DFT results

LiLuS2 (R-3m); DD-r2SCANH with spin-orbit coupling; computed energy gap 3.50 eV
Tb2MgPd (Fm-3m); r²SCAN; density 7.79 g cm⁻³; ΔE vs. competing phases 138 meV per atom; DOS at EF 0.44 per eV per atom